Relaxed structures from a DFT study of interstitial Li at the Si core of the basal 90° Shockley partial in SiC (P63mc)

They can include metastable forms and reference structures, such as a clean host or a free molecule. Learned potentials proposed many of the starting structures, and made any amorphous part.

The defect in the dipole's cell (C448LiSi448, charge +2, net moment 1 μB), relaxed in r2SCAN:
897
Lattice="19.5304 -20.1947 -1.4829 17.7455 20.1947 1.5496 0 0 12.3107" pbc="T T T"
C 7.01 -2.981 -0.081
Si 5.333 -2.254 -0.097
C 19.119 -17.961 -0.012
Si 20.919 -17.34 -0.02
C 15.726 -15.373 0.009
C 20.994 -15.447 0
Si 17.494 -14.769 0.008
Si 22.786 -14.827 0.003
C 17.513 -12.887 0.022
C 22.819 -12.923 0.026
Si 15.747 -12.26 0.023
Si 21.048 -12.285 0.026
Si 26.391 -12.321 0.046
C 10.428 -10.415 0.026
C 15.738 -10.387 0.037
C 21.051 -10.391 0.04
Si 13.964 -9.771 0.037
Si 19.272 -9.756 0.042
Si 24.614 -9.76 0.047
C 8.646 -7.953 0.006
Si 10.418 -7.355 0.038
Si 6.933 -4.853 -0.03
Si 28.136 -4.637 0.017
C 33.731 -2.801 0.028
C 28.07 -2.697 -0.04
Si 31.985 -2.176 0.021
C 32.159 -0.224 0.048
C 26.396 -10.403 0.05
C 13.939 -7.896 0.052
C 19.245 -7.861 0.058
C 24.602 -7.844 0.057
C 29.966 -7.825 0.053
Si 15.693 -7.254 0.06
Si 21.015 -7.234 0.06
Si 26.381 -7.204 0.057
C 10.409 -5.508 0.062
C 15.64 -5.372 0.081
C 20.96 -5.341 0.075
C 26.351 -5.286 0.061
C 31.789 -5.283 0.053
Si 12.135 -4.816 0.083
Si 17.386 -4.725 0.082
Si 22.724 -4.703 0.076
C 12.082 -2.932 0.129
C 17.274 -2.833 0.101
C 22.613 -2.804 0.093
Si 15.477 -2.217 0.116
Si 20.783 -2.19 0.096
Si 26.146 -2.116 0.06
C 15.257 -0.332 0.143
C 20.583 -0.304 0.11
Si 18.768 0.324 0.11
Si 23.991 0.361 0.126
Si 10.318 -2.407 0.157
C 25.739 -0.258 0.154
Si 13.428 0.28 0.193
Li 30.234 -0.772 0.39
C 9.897 -0.574 0.454
C 8.31 -0.56 1.105
Si 7.889 -2.392 1.444
C 2.932 -0.318 1.427
C 28.417 -0.241 1.396
Si 4.764 0.292 1.374
C 4.944 2.183 1.438
Si 6.785 2.766 1.443
Si 18.281 -17.315 1.535
C 23.664 -15.472 1.538
C 18.347 -15.427 1.545
Si 20.128 -14.804 1.545
Si 14.858 -14.743 1.55
Si 7.765 -7.35 1.539
C 7.777 -5.496 1.523
C 4.435 -2.876 1.454
Si 2.714 -2.213 1.462
C 34.896 -0.28 1.532
Si 36.704 0.343 1.525
C 31.679 2.42 1.549
Si 28.187 3.005 1.533
Si 33.437 2.958 1.549
C 6.825 4.674 1.497
C 28.189 4.852 1.549
Si 10.428 10.432 1.544
C 15.796 12.315 1.536
C 21.098 12.282 1.536
Si 17.583 12.933 1.533
Si 22.871 12.886 1.537
Si 12.231 12.984 1.542
C 17.639 14.829 1.515
C 22.906 14.762 1.515
Si 14.092 15.484 1.522
Si 19.434 15.452 1.508
C 19.551 17.351 1.48
Si 17.811 17.999 1.488
C 14.866 -12.872 1.562
C 20.159 -12.907 1.562
C 25.491 -12.949 1.579
Si 13.097 -12.26 1.561
Si 18.394 -12.27 1.565
Si 23.715 -12.3 1.57
C 13.088 -10.399 1.572
C 18.39 -10.386 1.58
C 23.722 -10.396 1.583
Si 11.313 -9.802 1.568
Si 16.615 -9.756 1.58
Si 21.939 -9.759 1.583
Si 27.288 -9.759 1.592
C 11.3 -7.943 1.578
C 16.585 -7.87 1.596
C 21.92 -7.855 1.597
C 27.286 -7.828 1.595
Si 13.051 -7.293 1.593
Si 18.347 -7.24 1.6
Si 23.695 -7.223 1.599
Si 29.069 -7.185 1.589
C 13.015 -5.422 1.618
C 18.289 -5.353 1.617
C 23.651 -5.32 1.612
C 29.058 -5.239 1.579
Si 9.54 -4.917 1.603
Si 14.748 -4.749 1.625
Si 20.045 -4.716 1.618
Si 25.426 -4.671 1.614
Si 30.865 -4.613 1.577
C 19.93 -2.822 1.634
C 25.337 -2.76 1.638
C 30.867 -2.613 1.555
Si 18.12 -2.201 1.64
Si 23.47 -2.169 1.639
Si 34.678 -2.174 1.561
Si 28.82 -2.128 1.57
Si 26.636 0.396 1.65
C 10.514 2.085 1.648
C 15.942 2.203 1.641
C 21.255 2.226 1.625
C 26.488 2.291 1.589
Si 12.307 2.77 1.644
Si 17.703 2.839 1.627
Si 22.989 2.874 1.618
C 12.241 4.673 1.601
C 17.619 4.727 1.601
C 22.928 4.755 1.595
Si 8.632 5.284 1.562
Si 14.023 5.333 1.598
Si 19.381 5.366 1.594
Si 24.669 5.425 1.586
Si 29.955 5.465 1.556
C 8.638 7.217 1.555
C 13.994 7.242 1.576
C 19.342 7.257 1.576
C 24.648 7.292 1.573
C 29.957 7.326 1.568
Si 12.206 7.864 1.569
Si 17.56 7.881 1.573
Si 22.871 7.892 1.572
Si 28.182 7.926 1.567
C 12.206 9.781 1.552
C 17.55 9.773 1.556
C 22.858 9.762 1.56
Si 15.776 10.41 1.552
Si 21.089 10.396 1.554
Si 26.396 10.381 1.565
C 9.556 -3.088 1.667
C 14.649 -2.857 1.654
Si 12.865 -2.258 1.677
C 17.924 -0.315 1.653
C 23.225 -0.288 1.68
Si 16.106 0.311 1.671
Si 21.417 0.336 1.657
Si 31.57 0.594 1.709
C 12.578 -0.376 1.759
Si 10.706 0.186 1.892
Si 29.422 0.583 2.726
Si 7.495 0.206 2.752
C 5.62 -0.361 2.885
Si 6.933 -4.853 3.047
C 7.01 -2.981 2.996
Si 5.333 -2.254 2.981
Si 2.083 0.324 2.977
C 7.69 2.104 2.972
C 2.25 2.215 2.998
C 29.065 2.386 3.036
Si 4.066 2.826 2.986
Si 5.937 5.329 3.038
Si 22.07 15.421 3.046
C 16.893 17.368 3.033
C 19.122 -17.963 3.072
Si 20.92 -17.34 3.062
C 15.705 -15.409 3.084
C 20.994 -15.448 3.08
Si 17.481 -14.787 3.086
Si 22.787 -14.827 3.082
C 17.506 -12.898 3.1
C 22.819 -12.923 3.105
Si 15.745 -12.261 3.104
Si 21.048 -12.285 3.105
Si 26.391 -12.321 3.124
C 10.428 -10.415 3.103
C 15.738 -10.387 3.117
C 21.051 -10.391 3.12
C 26.397 -10.402 3.128
Si 13.963 -9.771 3.115
Si 19.272 -9.756 3.122
Si 24.614 -9.759 3.125
C 8.646 -7.953 3.083
C 13.938 -7.896 3.13
C 19.245 -7.862 3.137
C 24.604 -7.843 3.136
C 29.967 -7.825 3.128
Si 10.418 -7.355 3.116
Si 15.693 -7.254 3.138
Si 21.015 -7.235 3.139
Si 26.383 -7.203 3.138
C 10.409 -5.508 3.14
C 26.357 -5.285 3.149
C 31.791 -5.284 3.1
Si 28.145 -4.638 3.141
C 33.72 -2.8 3.084
Si 31.959 -2.109 3.093
C 32.385 -0.242 3.125
Si 34.13 0.368 3.099
C 34.247 2.262 3.086
Si 9.549 2.691 3.14
Si 25.605 2.93 3.127
Si 30.813 3.021 3.087
C 9.532 4.626 3.119
C 14.939 4.712 3.142
C 20.281 4.736 3.136
C 25.566 4.799 3.111
C 30.831 4.864 3.101
Si 11.324 5.296 3.131
Si 16.711 5.355 3.136
Si 22.033 5.38 3.129
Si 27.311 5.462 3.092
C 11.313 7.221 3.109
C 16.673 7.254 3.115
C 21.999 7.263 3.113
C 27.3 7.319 3.103
Si 9.532 7.861 3.095
Si 14.885 7.875 3.112
Si 20.221 7.883 3.112
Si 25.524 7.91 3.107
C 9.536 9.786 3.083
C 14.881 9.778 3.094
C 20.208 9.766 3.096
C 25.512 9.768 3.104
Si 13.103 10.419 3.088
Si 18.438 10.404 3.092
Si 23.738 10.384 3.096
C 13.121 12.339 3.074
C 18.456 12.301 3.074
C 23.738 12.256 3.08
Si 14.918 12.947 3.072
Si 20.234 12.918 3.071
C 14.968 14.848 3.057
C 20.286 14.807 3.051
Si 16.777 15.467 3.052
C 15.64 -5.372 3.159
C 20.96 -5.342 3.153
Si 12.135 -4.816 3.161
Si 17.386 -4.726 3.16
Si 22.724 -4.703 3.156
C 12.081 -2.932 3.207
C 17.274 -2.834 3.179
C 22.612 -2.807 3.175
C 28.085 -2.7 3.165
Si 10.318 -2.407 3.234
Si 15.477 -2.217 3.194
Si 20.783 -2.192 3.175
Si 26.202 -2.118 3.2
C 15.256 -0.332 3.22
C 20.58 -0.308 3.189
Si 18.769 0.323 3.189
Si 24.096 0.37 3.204
C 13.249 2.172 3.195
C 18.611 2.215 3.168
C 23.893 2.25 3.153
Si 15.021 2.82 3.176
Si 20.359 2.852 3.159
C 25.975 -0.231 3.267
Si 13.427 0.28 3.271
C 9.896 -0.574 3.532
C 8.309 -0.56 4.182
C 29.722 -0.221 4.4
C 4.436 -2.877 4.532
Si 7.889 -2.392 4.522
Si 2.715 -2.214 4.54
C 2.933 -0.318 4.507
Si 4.764 0.292 4.453
C 4.944 2.183 4.517
Si 6.785 2.766 4.521
C 18.011 19.896 4.55
Si 18.263 -17.324 4.611
C 23.664 -15.472 4.617
C 18.337 -15.435 4.622
Si 14.845 -14.762 4.623
Si 20.122 -14.808 4.622
C 14.861 -12.886 4.638
C 20.155 -12.911 4.64
Si 13.096 -12.261 4.639
Si 18.389 -12.276 4.642
Si 23.715 -12.3 4.648
Si 11.313 -9.803 4.645
Si 7.765 -7.351 4.616
C 7.777 -5.496 4.601
C 31 -2.762 4.633
Si 34.672 -2.178 4.63
Si 29.218 -2.075 4.592
C 34.921 -0.285 4.641
Si 36.716 0.34 4.622
Si 31.498 0.397 4.605
C 31.616 2.292 4.611
Si 33.394 2.903 4.621
Si 28.198 3.01 4.591
C 6.825 4.674 4.575
C 28.197 4.857 4.618
Si 8.632 5.284 4.64
Si 24.675 5.416 4.65
Si 29.958 5.474 4.637
C 8.639 7.217 4.633
C 24.651 7.286 4.645
C 29.957 7.332 4.649
Si 12.206 7.864 4.646
Si 22.873 7.89 4.648
Si 28.182 7.926 4.644
C 12.206 9.781 4.628
C 17.55 9.773 4.634
C 22.859 9.761 4.637
Si 10.429 10.433 4.621
Si 15.776 10.41 4.63
Si 21.09 10.395 4.632
Si 26.397 10.381 4.642
C 15.796 12.315 4.613
C 21.099 12.282 4.614
Si 17.584 12.932 4.61
Si 22.871 12.886 4.614
Si 12.231 12.985 4.603
C 17.64 14.827 4.592
C 22.906 14.762 4.593
Si 14.09 15.495 4.589
Si 19.435 15.452 4.586
C 19.553 17.35 4.559
Si 17.815 17.999 4.567
C 25.491 -12.949 4.657
C 13.089 -10.4 4.651
C 18.389 -10.39 4.657
C 23.723 -10.394 4.662
Si 16.614 -9.758 4.659
Si 21.94 -9.758 4.661
Si 27.289 -9.758 4.67
C 11.3 -7.944 4.655
C 16.585 -7.871 4.675
C 21.921 -7.854 4.675
C 27.291 -7.828 4.674
Si 13.051 -7.294 4.671
Si 18.347 -7.241 4.678
Si 23.697 -7.222 4.677
Si 29.076 -7.191 4.671
C 13.015 -5.422 4.696
C 18.289 -5.354 4.695
C 23.652 -5.32 4.691
C 29.089 -5.257 4.663
Si 9.54 -4.917 4.68
Si 14.747 -4.749 4.702
Si 20.045 -4.717 4.696
Si 25.426 -4.667 4.694
Si 30.92 -4.665 4.653
C 9.556 -3.088 4.745
C 14.648 -2.857 4.731
C 19.928 -2.823 4.711
C 25.328 -2.761 4.723
Si 18.118 -2.202 4.718
Si 23.474 -2.172 4.716
C 17.921 -0.316 4.729
C 23.26 -0.287 4.732
Si 16.105 0.311 4.749
Si 21.431 0.337 4.718
C 10.514 2.085 4.726
C 15.942 2.203 4.718
C 21.264 2.226 4.697
C 26.463 2.373 4.679
Si 12.306 2.77 4.722
Si 17.702 2.839 4.703
Si 22.999 2.874 4.687
C 12.241 4.673 4.679
C 17.618 4.727 4.678
C 22.932 4.753 4.667
Si 14.023 5.333 4.676
Si 19.381 5.366 4.671
C 13.994 7.242 4.653
C 19.342 7.258 4.653
Si 17.559 7.881 4.651
Si 12.864 -2.258 4.755
C 12.578 -0.376 4.837
Si 26.675 0.534 4.873
Si 10.706 0.186 4.969
Si 7.495 0.206 5.83
Si 28.853 0.55 5.847
C 5.62 -0.361 5.963
C 7.69 2.104 6.05
C 19.11 -17.966 6.147
Si 20.913 -17.343 6.138
Si 6.933 -4.854 6.125
C 7.01 -2.981 6.074
Si 5.333 -2.255 6.059
Si 2.086 0.322 6.06
C 2.251 2.214 6.078
C 29.034 2.384 6.118
Si 4.066 2.826 6.066
Si 30.787 2.961 6.145
Si 5.937 5.329 6.116
C 13.119 12.342 6.146
Si 14.916 12.949 6.147
Si 20.233 12.918 6.149
C 14.966 14.849 6.13
C 20.286 14.807 6.129
Si 22.069 15.421 6.123
Si 16.776 15.467 6.127
C 16.891 17.365 6.108
C 20.99 -15.45 6.157
C 15.694 -15.418 6.161
Si 17.473 -14.793 6.163
Si 22.784 -14.828 6.159
C 17.502 -12.903 6.178
C 22.817 -12.924 6.182
Si 15.741 -12.268 6.18
Si 21.046 -12.286 6.182
Si 26.391 -12.321 6.202
C 10.429 -10.417 6.18
C 15.736 -10.392 6.194
C 21.051 -10.392 6.197
C 26.398 -10.402 6.206
Si 13.963 -9.772 6.193
Si 19.272 -9.758 6.199
Si 24.617 -9.756 6.203
C 8.646 -7.954 6.161
C 13.938 -7.897 6.208
C 19.246 -7.862 6.214
C 24.61 -7.837 6.213
C 29.971 -7.833 6.209
Si 10.418 -7.355 6.194
Si 15.692 -7.254 6.216
Si 21.015 -7.234 6.216
Si 26.393 -7.193 6.214
C 10.409 -5.508 6.218
C 15.639 -5.372 6.237
C 20.96 -5.342 6.231
C 26.375 -5.265 6.222
C 31.806 -5.314 6.194
Si 12.135 -4.817 6.239
Si 17.385 -4.726 6.237
Si 22.725 -4.702 6.232
Si 28.171 -4.598 6.19
C 22.611 -2.804 6.25
C 33.729 -2.805 6.172
C 28.166 -2.608 6.158
Si 20.783 -2.192 6.25
Si 31.964 -2.155 6.17
C 32.243 -0.262 6.161
Si 34.061 0.361 6.164
C 18.612 2.216 6.243
C 34.217 2.248 6.163
C 23.883 2.256 6.234
Si 9.549 2.691 6.218
Si 20.36 2.852 6.232
Si 25.584 2.966 6.205
C 9.532 4.626 6.196
C 14.939 4.712 6.22
C 20.282 4.736 6.211
C 25.559 4.82 6.196
C 30.823 4.825 6.168
Si 11.324 5.296 6.209
Si 16.711 5.355 6.213
Si 22.034 5.381 6.203
Si 27.312 5.459 6.165
C 11.313 7.221 6.187
C 16.673 7.255 6.193
C 22 7.264 6.189
C 27.302 7.317 6.18
Si 9.533 7.861 6.172
Si 14.885 7.875 6.189
Si 20.221 7.884 6.188
Si 25.524 7.909 6.182
C 9.537 9.786 6.16
C 14.881 9.778 6.171
C 20.208 9.767 6.173
C 25.512 9.767 6.18
Si 13.103 10.42 6.163
Si 18.438 10.404 6.17
Si 23.738 10.384 6.173
C 18.455 12.301 6.152
C 23.738 12.256 6.158
C 12.082 -2.932 6.285
C 17.272 -2.834 6.255
Si 10.318 -2.407 6.312
Si 15.476 -2.217 6.271
Si 26.219 -2.102 6.251
C 15.255 -0.332 6.297
C 20.589 -0.306 6.256
Si 13.427 0.28 6.348
Si 18.771 0.324 6.26
Si 24.044 0.371 6.288
C 13.248 2.172 6.272
Si 15.021 2.82 6.253
C 25.86 -0.232 6.363
C 9.897 -0.574 6.609
C 8.31 -0.56 7.26
C 29.526 -0.196 7.51
Si 4.765 0.292 7.533
C 4.435 -2.877 7.61
Si 7.889 -2.392 7.6
Si 2.713 -2.214 7.618
C 2.934 -0.319 7.588
C 4.945 2.182 7.595
Si 6.785 2.765 7.599
C 19.552 17.349 7.636
Si 17.812 17.997 7.645
C 18.021 19.893 7.638
Si 18.256 -17.325 7.685
C 23.663 -15.473 7.693
C 18.333 -15.437 7.699
Si 14.841 -14.767 7.702
Si 20.119 -14.809 7.698
C 14.859 -12.89 7.716
C 20.154 -12.912 7.717
C 25.491 -12.949 7.734
Si 13.095 -12.264 7.715
Si 18.388 -12.277 7.719
Si 23.715 -12.3 7.725
C 13.088 -10.403 7.727
C 18.388 -10.391 7.734
C 23.724 -10.393 7.737
Si 11.312 -9.804 7.723
Si 16.614 -9.759 7.735
Si 21.941 -9.758 7.738
Si 27.29 -9.758 7.747
C 11.3 -7.945 7.733
Si 7.765 -7.351 7.694
Si 13.05 -7.294 7.748
Si 29.075 -7.187 7.743
C 7.777 -5.497 7.678
C 29.085 -5.244 7.731
Si 30.915 -4.666 7.729
C 30.98 -2.752 7.712
Si 34.667 -2.182 7.708
Si 29.182 -2.08 7.67
C 34.879 -0.287 7.703
Si 36.693 0.338 7.691
Si 31.403 0.415 7.655
C 31.585 2.287 7.691
Si 33.374 2.896 7.698
Si 28.186 3.008 7.673
C 6.825 4.674 7.653
C 22.928 4.759 7.745
C 28.19 4.851 7.701
Si 8.632 5.284 7.717
Si 19.382 5.366 7.748
Si 24.666 5.434 7.73
Si 29.956 5.457 7.708
C 8.639 7.217 7.71
C 13.995 7.242 7.731
C 19.343 7.258 7.73
C 24.647 7.298 7.723
C 29.957 7.32 7.724
Si 12.207 7.863 7.723
Si 17.56 7.881 7.728
Si 22.87 7.894 7.725
Si 28.183 7.924 7.72
C 12.208 9.781 7.706
C 17.55 9.773 7.711
C 22.857 9.764 7.714
Si 10.43 10.43 7.7
Si 15.775 10.41 7.707
Si 21.088 10.396 7.71
Si 26.396 10.379 7.719
C 15.795 12.315 7.69
C 21.098 12.283 7.692
Si 17.582 12.933 7.688
Si 22.87 12.886 7.692
Si 12.238 12.972 7.689
C 17.638 14.827 7.67
C 22.906 14.762 7.671
Si 14.096 15.486 7.671
Si 19.434 15.451 7.663
C 16.584 -7.872 7.751
C 21.923 -7.853 7.752
C 27.292 -7.827 7.75
Si 18.346 -7.241 7.755
Si 23.699 -7.219 7.753
C 13.015 -5.422 7.774
C 18.288 -5.354 7.772
C 23.656 -5.316 7.766
Si 9.54 -4.917 7.758
Si 14.747 -4.749 7.78
Si 20.043 -4.716 7.772
Si 25.433 -4.664 7.765
C 9.556 -3.088 7.822
C 14.649 -2.857 7.809
C 19.925 -2.822 7.785
C 25.345 -2.757 7.786
Si 12.864 -2.258 7.833
Si 18.117 -2.201 7.793
Si 23.473 -2.17 7.788
C 17.921 -0.315 7.802
C 23.224 -0.285 7.815
Si 16.105 0.311 7.824
Si 21.41 0.339 7.799
C 10.514 2.085 7.804
C 15.942 2.204 7.795
C 21.255 2.228 7.775
C 26.448 2.373 7.76
Si 12.307 2.77 7.799
Si 17.703 2.839 7.78
Si 22.986 2.881 7.764
C 12.241 4.673 7.757
C 17.619 4.727 7.755
Si 14.024 5.332 7.753
C 12.578 -0.376 7.915
Si 26.54 0.548 7.914
Si 10.706 0.186 8.047
Si 7.496 0.206 8.908
C 5.623 -0.362 9.041
Si 5.334 -2.255 9.136
Si 2.077 0.322 9.135
Si 28.892 0.55 9.081
C 7.691 2.104 9.127
Si 4.065 2.825 9.142
C 19.109 -17.965 9.22
Si 20.913 -17.343 9.213
C 20.99 -15.45 9.233
C 15.695 -15.415 9.24
Si 17.474 -14.791 9.241
Si 22.784 -14.828 9.235
C 8.646 -7.954 9.239
Si 6.933 -4.854 9.203
C 7.01 -2.981 9.152
C 28.151 -2.626 9.233
Si 31.951 -2.152 9.242
C 32.198 -0.255 9.214
Si 34.029 0.362 9.226
C 2.247 2.213 9.153
C 34.206 2.247 9.237
C 29.006 2.379 9.224
Si 30.779 2.959 9.235
C 30.814 4.819 9.249
Si 5.936 5.329 9.193
Si 27.305 5.47 9.244
Si 9.533 7.86 9.25
C 9.536 9.784 9.238
C 14.882 9.776 9.249
Si 13.105 10.416 9.244
Si 18.437 10.405 9.248
C 13.123 12.332 9.23
C 18.454 12.302 9.23
C 23.738 12.256 9.235
Si 14.917 12.946 9.228
Si 20.233 12.918 9.227
C 14.968 14.848 9.214
C 20.285 14.808 9.207
Si 22.069 15.421 9.201
Si 16.776 15.467 9.207
C 16.888 17.367 9.189
C 17.503 -12.901 9.256
C 22.817 -12.923 9.258
Si 15.741 -12.266 9.257
Si 21.046 -12.286 9.258
Si 26.391 -12.321 9.279
C 10.428 -10.417 9.259
C 15.736 -10.391 9.27
C 21.051 -10.391 9.273
C 26.397 -10.402 9.283
Si 13.963 -9.773 9.27
Si 19.272 -9.757 9.274
Si 24.616 -9.757 9.28
C 13.938 -7.897 9.285
C 19.245 -7.862 9.29
C 24.608 -7.838 9.29
C 29.97 -7.832 9.283
Si 10.418 -7.355 9.271
Si 15.692 -7.254 9.293
Si 21.015 -7.234 9.292
Si 26.39 -7.197 9.29
C 10.409 -5.508 9.295
C 15.64 -5.372 9.314
C 20.958 -5.342 9.307
C 26.371 -5.272 9.296
C 31.802 -5.312 9.272
Si 12.135 -4.817 9.316
Si 17.386 -4.725 9.315
Si 22.722 -4.704 9.307
Si 28.165 -4.611 9.265
C 17.274 -2.833 9.334
C 22.603 -2.807 9.318
C 33.719 -2.802 9.252
Si 15.477 -2.216 9.349
Si 20.776 -2.191 9.323
Si 26.212 -2.114 9.324
C 20.569 -0.305 9.333
Si 18.762 0.324 9.338
C 18.608 2.216 9.321
C 23.868 2.261 9.308
Si 9.55 2.691 9.296
Si 15.022 2.82 9.331
Si 20.356 2.854 9.312
Si 25.56 2.988 9.297
C 9.533 4.626 9.274
C 14.939 4.712 9.297
C 20.281 4.737 9.29
C 25.551 4.835 9.267
Si 11.324 5.296 9.287
Si 16.712 5.355 9.291
Si 22.033 5.383 9.283
C 11.314 7.221 9.265
C 16.674 7.254 9.27
C 22 7.265 9.268
C 27.3 7.324 9.256
Si 14.887 7.874 9.267
Si 20.221 7.884 9.267
Si 25.522 7.911 9.262
C 20.208 9.767 9.251
C 25.511 9.769 9.259
Si 23.737 10.384 9.251
C 12.082 -2.932 9.362
Si 10.319 -2.407 9.39
C 15.257 -0.331 9.375
C 25.867 -0.234 9.429
Si 13.428 0.28 9.426
Si 24.015 0.379 9.359
C 13.249 2.172 9.35
C 9.897 -0.574 9.687
C 8.31 -0.56 10.338
Si 4.765 0.292 10.608
C 4.435 -2.877 10.687
Si 7.89 -2.392 10.677
Si 2.714 -2.213 10.695
Si 29.163 -2.121 10.744
C 2.934 -0.318 10.661
C 29.596 -0.224 10.674
Si 31.414 0.422 10.746
C 4.944 2.182 10.671
Si 6.785 2.765 10.676
C 6.825 4.674 10.73
C 17.638 14.829 10.75
C 22.906 14.762 10.748
Si 14.092 15.487 10.749
Si 19.433 15.452 10.742
C 19.549 17.351 10.715
Si 17.808 17.998 10.722
C 18 19.894 10.712
Si 18.268 -17.32 10.762
C 23.663 -15.472 10.77
C 18.34 -15.431 10.776
Si 14.847 -14.757 10.782
Si 20.124 -14.806 10.775
C 14.86 -12.882 10.794
C 20.157 -12.909 10.793
C 25.491 -12.949 10.811
Si 13.095 -12.261 10.793
Si 18.392 -12.271 10.795
Si 23.715 -12.3 10.802
C 13.088 -10.4 10.805
C 18.39 -10.387 10.809
C 23.722 -10.395 10.814
Si 11.312 -9.803 10.801
Si 16.614 -9.757 10.812
Si 21.939 -9.759 10.815
Si 27.288 -9.759 10.825
C 11.3 -7.944 10.811
C 16.585 -7.87 10.828
C 21.919 -7.855 10.829
C 27.289 -7.829 10.828
Si 7.765 -7.351 10.772
Si 13.051 -7.294 10.826
Si 18.347 -7.24 10.832
Si 23.694 -7.224 10.831
Si 29.074 -7.193 10.818
C 7.777 -5.496 10.756
C 18.289 -5.353 10.85
C 23.647 -5.323 10.841
C 29.082 -5.257 10.805
Si 9.54 -4.917 10.836
Si 25.419 -4.675 10.836
Si 30.912 -4.671 10.808
C 25.309 -2.773 10.838
C 30.981 -2.757 10.796
Si 34.662 -2.177 10.783
C 34.843 -0.28 10.78
Si 36.679 0.342 10.768
C 31.593 2.288 10.772
C 26.409 2.418 10.829
Si 33.379 2.9 10.778
Si 28.155 3.044 10.768
C 12.241 4.673 10.834
C 17.619 4.727 10.834
C 22.928 4.757 10.825
C 28.184 4.874 10.779
Si 8.632 5.284 10.795
Si 14.024 5.332 10.831
Si 19.381 5.366 10.827
Si 24.669 5.426 10.819
Si 29.954 5.464 10.79
C 8.639 7.217 10.788
C 13.995 7.242 10.809
C 19.342 7.258 10.808
C 24.649 7.293 10.806
C 29.957 7.325 10.802
Si 12.207 7.863 10.802
Si 17.56 7.881 10.806
Si 22.871 7.892 10.805
Si 28.182 7.924 10.8
C 12.208 9.781 10.786
C 17.55 9.773 10.79
C 22.858 9.762 10.793
Si 10.429 10.43 10.776
Si 15.776 10.41 10.786
Si 21.089 10.396 10.787
Si 26.396 10.38 10.798
C 15.795 12.315 10.77
C 21.098 12.282 10.769
Si 17.582 12.933 10.767
Si 22.87 12.886 10.77
Si 12.237 12.971 10.766
C 13.015 -5.422 10.851
Si 14.748 -4.749 10.858
Si 20.045 -4.715 10.85
C 9.556 -3.088 10.9
C 14.649 -2.857 10.887
C 19.929 -2.821 10.866
Si 12.865 -2.258 10.91
Si 18.119 -2.2 10.873
Si 23.455 -2.171 10.855
C 17.922 -0.315 10.884
C 23.199 -0.287 10.881
Si 16.105 0.311 10.904
Si 21.399 0.339 10.87
C 10.514 2.085 10.881
C 15.942 2.204 10.874
C 21.251 2.228 10.853
Si 12.307 2.77 10.877
Si 17.702 2.839 10.859
Si 22.984 2.88 10.852
C 12.579 -0.376 10.992
Si 26.509 0.572 11
Si 10.707 0.186 11.125
Si 7.495 0.206 11.985
Si 28.575 0.623 11.993
C 5.621 -0.361 12.118
Si 2.081 0.323 12.207
C 7.69 2.104 12.205
C 2.248 2.214 12.228
Si 4.065 2.826 12.218
Si 34.03 0.378 12.329
C 34.221 2.26 12.316
C 29.02 2.39 12.285
Si 30.789 2.964 12.313
C 30.818 4.827 12.325
Si 5.936 5.329 12.27
Si 27.305 5.466 12.334
C 11.313 7.221 12.343
C 16.673 7.254 12.348
C 22 7.264 12.347
C 27.299 7.321 12.338
Si 9.533 7.86 12.328
Si 14.885 7.875 12.345
Si 20.221 7.883 12.345
Si 25.522 7.911 12.343
C 9.536 9.786 12.316
C 14.88 9.778 12.327
C 20.208 9.767 12.329
C 25.512 9.769 12.337
Si 13.103 10.42 12.324
Si 18.438 10.404 12.325
Si 23.738 10.384 12.33
C 13.118 12.342 12.313
C 18.455 12.301 12.308
C 23.738 12.256 12.313
Si 14.916 12.947 12.307
Si 20.234 12.918 12.305
C 14.964 14.85 12.293
C 20.286 14.808 12.284
Si 22.069 15.421 12.279
Si 16.774 15.469 12.286
C 16.882 17.371 12.267
C 13.249 2.172 12.428
C 18.609 2.216 12.401
C 23.867 2.253 12.393
Si 9.549 2.691 12.373
Si 15.022 2.82 12.409
Si 20.358 2.851 12.393
Si 25.574 2.957 12.39
C 9.532 4.626 12.352
C 14.939 4.712 12.375
C 20.281 4.736 12.37
C 25.555 4.817 12.364
Si 11.324 5.296 12.364
Si 16.712 5.355 12.369
Si 22.033 5.381 12.364
C 18.009 19.895 13.777
